DFT results

Task: estimate the PET-OMat-S (machine-learned potential) result for Ga4SeSTe4 (Cm, monoclinic).
Answer: G_H 15.71 GPa, Young's modulus E in the Hill approximation 37.71 GPa, highest Γ-point phonon frequency of the simulation cell 347.4 1/cm, E_mix (ref. Ga2SeTe2 and Ga2STe2, both Imm2) 0.342 meV per atom, Voigt-Reuss-Hill Poisson ratio ν_VRH 0.200 and longitudinal wave speed c_L in a polycrystal 2.933 km/s

Task: estimate the PET-OMat-S (machine-learned potential) result for the Hf-Ru-Pd-Bi compound Hf2RuPdBi2 (I-42d, tetragonal).
Answer: G_H 46.03 GPa, Young's modulus E in the Hill approximation 121.7 GPa, C11 172.6 GPa, C12 84.40 GPa, C13 82.88 GPa and C33 177.7 GPa